DFT results

With r2SCAN on HSE06 geometries, we obtain for substitutional Ni on the Ti site (Ni_Ti) in anatase (titanium dioxide) (charge -2, spin 1, about D2d symmetry, nucleus: Ti with 6 O at 1.83 to 2.00 Å, 3.74 Å from the atom with the most spin, mean of 4 alike) (remark: hardly checked against measurements for such a metal; in a test radical the isotropic part was over 25% off the all-electron value) an isotropic ⁴⁷Ti hyperfine coupling a of -0.58 MHz and an axial ⁴⁷Ti hyperfine coupling b (A∥ = a + 2b) of -0.22 MHz. Calculations on substitutional Au on the Ti site (Au_Ti) in tetragonal strontium titanate (charge -2, spin 1/2, about C1 symmetry, nucleus: Ti with 6 O at 1.82 to 2.07 Å, 3.9 Å from the atom with the most spin) with r2SCAN on HSE06 geometries (remark: hardly checked against measurements for such a metal; this charge is never the stable one; some of the distortion may be the host's own; in a test radical the isotropic part was over 25% off the all-electron value) yield an isotropic ⁴⁷Ti hyperfine coupling a of -6.71 MHz and an axial ⁴⁷Ti hyperfine coupling b (A∥ = a + 2b) of -1.34 MHz. With HSE06, we obtain for the complex formed by substitutional Ti on the Hf site and substitutional S on the O site (Ti_Hf–S_O) in monoclinic hafnium oxide (charge -2, spin 1, on the O site with 3 Hf at a mean 2.08 Å, about C1 symmetry, nucleus: Ti with 6 O at 2.16 to 2.31 Å and 1 S at 2.33 Å, part of the defect and with the most spin) (remark: transition-metal guests' couplings missed their lab check; much of the isotropic part may be the PAW potential's error; the orbital term is left out, and may be large) an isotropic ⁴⁷Ti hyperfine coupling a of 36.6 MHz.